{"compound": "W3Mo4", "space_group": "Fmm2", "system": "uniaxial [001] strain of -0.8%", "method": "DFT-PBEsol", "atomic volume [A^3/atom]": 15}
{"compound": "Ni5Co2Sn", "space_group": "I4/mmm", "method": "DFT-PBEsol", "atomic volume [A^3/atom]": 11}
{"compound": "C5H3Cl2HgI2P", "space_group": "C2/c", "method": "rVV10", "effective mass of electrons [m_0]": 0.98}
{"compound": "CrGaBr2F", "space_group": "P4/mmm", "system": "opposite spins on successive (100) layers", "method": "DFT-r2SCAN", "maximum spin magnetic moment on a single atom [μ_B]": 3.442}